Calculated properties

- the aqueous equilibrium [Cu(H2O)6]²⁺ + HO2⁻ ⇌ [Cu(HO2)(H2O)4]⁺ + 2 H2O, ligand, in any protonation state: peroxide: ωB97M-V/SMD//B3LYP-D4 with 12 explicit outer waters (remark: this method missed its lab check; the method's mean absolute error on like measurements is 1.8 log units) common logarithm of the equilibrium binding constant at 25 °C 7.2, ΔG° of reaction at 25 °C -41.1 kJ mol⁻¹
- reaction [CeCl(H2O)7]³⁺ + Cl⁻ ⇌ [CeCl2(H2O)6]²⁺ + H2O in aqueous solution: ωB97M-V/SMD//B3LYP-D4 with no outer waters (remark: this method missed its lab check; the method's mean absolute error on like measurements is 8.1 log units) common logarithm of the equilibrium binding constant at 25 °C 10.1, ΔG° of reaction at 25 °C -57.4 kJ mol⁻¹
- reaction of [Fe(H2O)6]³⁺ with H2NSO3⁻ in water to give [Fe(H2NSO3)(H2O)5]²⁺ and H2O, ligand, in any protonation state: sulfamate: r2SCAN-D4/SMD//B3LYP-D4 with no outer waters (remark: the same calculation in ωB97M-V/SMD missed its lab check; the method's mean absolute error on like measurements is 8.8 log units) common logarithm of the equilibrium binding constant at 25 °C 7.1
- reaction of [Fe(H2O)6]³⁺ with CHO2⁻ in water to give [Fe(CHO2)(H2O)5]²⁺ and H2O, ligand, in any protonation state: formate: PBE0-D3(BJ)/SMD//B3LYP-D4 with 12 explicit outer waters (remark: the same calculation in ωB97M-V/SMD missed its lab check; the method's mean absolute error on like measurements is 2.2 log units) common logarithm of the equilibrium binding constant at 25 °C 5.3
- reaction of [Ir(NH3)(H2O)5]³⁺ with NH3 in water to yield [Ir(NH3)2(H2O)4]³⁺ and H2O: ωB97M-V/C-PCM//B3LYP-D4 with no outer waters (remark: the same calculation in ωB97M-V/SMD missed its lab check) common logarithm of the equilibrium binding constant at 25 °C 15.9
- aqueous-phase ligand exchange [In(C6H4O2)(H2O)4]⁺ + C6H4O2²⁻ → [In(C6H4O2)2(H2O)2]⁻ + 2 H2O, ligand, in any protonation state: catecholate: ωB97M-V/SMD//B3LYP-D4 with no outer waters (remark: this method missed its lab check; the method's mean absolute error on like measurements is 8.1 log units) common logarithm of the equilibrium binding constant at 25 °C 30.0, ΔG° of reaction at 25 °C -171.3 kJ mol⁻¹
- displacement of one H2O from aqueous [Y(H2O)8]³⁺ by SO4²⁻ to form [Y(SO4)(H2O)7]⁺, ligand, in any protonation state: sulfate: ωB97M-V/SMD//B3LYP-D4 with 12 explicit outer waters plus a DLPNO-CCSD(T) correction found without them (remark: the same calculation in ωB97M-V/SMD missed its lab check; the method's mean absolute error on like measurements is 2.3 log units) common logarithm of the equilibrium binding constant at 25 °C 6.3
- [Co(H2O)6]²⁺ + I⁻ = [CoI(H2O)5]⁺ + H2O in aqueous solution: ωB97M-V/C-PCM//B3LYP-D4 with no outer waters (remark: the same calculation in ωB97M-V/SMD missed its lab check) common logarithm of the equilibrium binding constant at 25 °C 3.2
- the aqueous equilibrium [Ru(NH3)4(H2O)2]³⁺ + NH3 ⇌ [Ru(NH3)5(H2O)]³⁺ + H2O: ωB97M-V/SMD//B3LYP-D4 with 12 explicit outer waters (remark: this method missed its lab check; the method's mean absolute error on like measurements is 1.8 log units) common logarithm of the equilibrium binding constant at 25 °C 5.2, ΔG° of reaction at 25 °C -29.4 kJ mol⁻¹
- reaction of [Ru(H2O)6]³⁺ with CH3S⁻ in water to give [Ru(CH3S)(H2O)5]²⁺ and H2O, ligand, in any protonation state: methanethiolate: PBE0-D3(BJ)/SMD//B3LYP-D4 with 12 explicit outer waters (remark: the same calculation in ωB97M-V/SMD missed its lab check; the method's mean absolute error on like measurements is 2.2 log units; a structure keeps a stray imaginary mode) common logarithm of the equilibrium binding constant at 25 °C 18.3
- aqueous complexation of [Ni(C2H8N2)(H2O)4]²⁺ by C2H8N2 yielding [Ni(C2H8N2)2(H2O)2]²⁺ + 2 H2O, ligand, in any protonation state: ethylenediamine: ωB97M-V/SMD//B3LYP-D4 with no outer waters (remark: this method missed its lab check; the method's mean absolute error on like measurements is 8.1 log units) common logarithm of the equilibrium binding constant at 25 °C 11.8, ΔG° of reaction at 25 °C -67.5 kJ mol⁻¹
- the aqueous equilibrium [Cu(C3H4N2)(OH)] + C3H3N2⁻ ⇌ [Cu(C3H3N2)2]⁻ + H2O, ligand, in any protonation state: pyrazole: r2SCAN-D4/SMD//B3LYP-D4 with no outer waters (remark: the same calculation in ωB97M-V/SMD missed its lab check; the method's mean absolute error on like measurements is 8.8 log units) common logarithm of the equilibrium binding constant at 25 °C 8.8